Simulation summary

Task: estimate the HISS result for a vacant O site near the interface of (001)-oriented monoclinic HfO2 on amorphous SiO2 (5.9 Å into the monoclinic HfO2 from interface 1, at a site bonded to 3 Hf) (remark: one site in one model; the same calculation in HSE06 missed its lab check).
Answer: transition level above valence band of monoclinic HfO2 (+2/+1) 4.14 eV, transition level above valence band of monoclinic HfO2 (+1/0) 4.69 eV, transition level above valence band of monoclinic HfO2 (0/-1) 6.19 eV and transition level above valence band of monoclinic HfO2 (-1/-2) 6.38 eV